| crystal | case | theory | remark | result |
|---|---|---|---|---|
| a 5-layer stack of WS2 in AbA CaC AbA CaC AcA stacking | sites lettered from the bottom, anions in capitals | r²SCAN+rVV10 | - | out-of-plane distance between the interfacial atomic planes of layers 1 and 2 from the bottom 3.129 Å; out-of-plane distance between the interfacial atomic planes of layers 2 and 3 from the bottom 3.119 Å; out-of-plane distance between the interfacial atomic planes of layers 3 and 4 from the bottom 3.119 Å; out-of-plane distance between the interfacial atomic planes of layers 4 and 5 from the bottom 3.137 Å |
| 5-layer stack of WSe2 in AbA BcB CbC BcB AbA stacking | sites labeled bottom to top, uppercase for anions and lowercase for cations | rev-vdW-DF2 | not checked against measurements | out-of-plane distance between the interfacial atomic planes of layers 1 and 2 from the bottom 3.185 Å; out-of-plane distance between the interfacial atomic planes of layers 2 and 3 from the bottom 3.177 Å; out-of-plane distance between the interfacial atomic planes of layers 3 and 4 from the bottom 3.177 Å; out-of-plane distance between the interfacial atomic planes of layers 4 and 5 from the bottom 3.185 Å |
| 5-layer stack of MoS2 in AbA CaC AbA BaB AcA stacking | sites labeled bottom to top, uppercase for anions and lowercase for cations | DFT-LDA | not checked against measurements | out-of-plane distance between the interfacial atomic planes of layers 1 and 2 from the bottom 2.895 Å; out-of-plane distance between the interfacial atomic planes of layers 2 and 3 from the bottom 2.898 Å; out-of-plane distance between the interfacial atomic planes of layers 3 and 4 from the bottom 2.928 Å; out-of-plane distance between the interfacial atomic planes of layers 4 and 5 from the bottom 2.895 Å |
| 4-layer stack of BN in Ab Bc Ab Ba stacking | sites labeled bottom to top, uppercase for anions and lowercase for cations | rev-vdW-DF2 | not checked against measurements | out-of-plane distance between the interfacial atomic planes of layers 1 and 2 from the bottom 3.272 Å; out-of-plane distance between the interfacial atomic planes of layers 2 and 3 from the bottom 3.259 Å; out-of-plane distance between the interfacial atomic planes of layers 3 and 4 from the bottom 3.285 Å |